Na2SnCl4I2 (I4/mmm) by PBEsol → formation enthalpy -1.14 eV/atom
Al3 As4 Ga5 N4 (R3m, rhombohedral) by WC (remark: doubtful: it includes the strain energy of another functional's geometry) → formation enthalpy -0.34 eV/atom
Al5 Ge1 Ru4 (Cmmm, orthorhombic) by r²SCAN → formation enthalpy -0.67 eV/atom
Cd2 Ga1 Li1 S1 Se3 (Cm, monoclinic), Cm order with 50% unlike pairs by r²SCAN → formation enthalpy -0.90 eV/atom
Al1 Na1 Se4 Si1 (I-4, tetragonal) by vdW-DF2 → formation enthalpy -0.83 eV/atom
S1 Se3 Si2 (C2/m, monoclinic), C2/m order with 50% unlike pairs by rVV10 → formation enthalpy -0.43 eV/atom
SnSi3CGe3 (P3m1) by LDA (remark: doubtful: it includes the strain energy of another functional's geometry) → formation enthalpy 0.23 eV/atom
Bi4 Ge1 S7 (Cm, monoclinic) by r²SCAN+rVV10 → formation enthalpy -0.43 eV/atom